Simulation summary

## α-cristobalite SiO2(101) slab bearing 4.9 single silanols (≡Si-OH) per square nanometer of surface, band of the antisymmetric deformation of CH3 bonded to O (2 modes per cell) at the reacting site after the step O-HfCl3* + MeOH → O-HfCl2(OMe)* + HCl (earlier: HfCl4 binds at O-H and loses Cl as HCl), cell area 1.6 nm²
DFT (PBEsol) results
remark: not checked against measurements; the product may have lower forms
infrared intensity (per cell, field normal to the surface): 4.0 km/mol